Nb3VO6(SO4)4 (P1) by r2SCAN+rVV10 -> enthalpy of formation -2.0 eV/atom
Ta3Ru8Al3Sn2 (Pm-3m) by r2SCAN+rVV10 -> enthalpy of formation -0.6 eV/atom
In2SSc2 (R-3m) by r2SCAN meta-GGA -> enthalpy of formation -1.0 eV/atom
BNOSr (P-1) by HSE06 hybrid DFT -> enthalpy of formation -2.0 eV/atom
Ca6Mo5O24V (P-1) by r2SCAN+U -> enthalpy of formation -2.6 eV/atom
Ir2Pd (P-3m1) by DFT-LDA -> enthalpy of formation 0.0 eV/atom
Ba6CsO18Ru4Ti (P-3m1) by DFT (PBEsol) -> enthalpy of formation -2.1 eV/atom
FeZn2 (P4/mmm) by r2SCAN meta-GGA -> enthalpy of formation 0.1 eV/atom
La2O6TiV (P21/c) by r2SCAN+U -> enthalpy of formation -3.5 eV/atom
KLaMg3O15Sb2TeTi (P-3) by r2SCAN meta-GGA -> enthalpy of formation -2.4 eV/atom
GaMnO3 (P21) by HSE06 hybrid DFT -> enthalpy of formation -1.9 eV/atom
Fe2O8Sr3Ti (P4/mmm) by r2SCAN+U -> enthalpy of formation -2.8 eV/atom
Be2Sn3Se3S3Cl4 (P-1) by r2SCAN meta-GGA -> enthalpy of formation -0.9 eV/atom
Be2Cd5O7 (Cc) by r2SCAN meta-GGA -> enthalpy of formation -1.6 eV/atom
AsNdSe (Pnma) by r2SCAN+rVV10 -> enthalpy of formation -1.7 eV/atom
Ge7N10Sr (Pc) by DFT (PBEsol) -> enthalpy of formation -0.2 eV/atom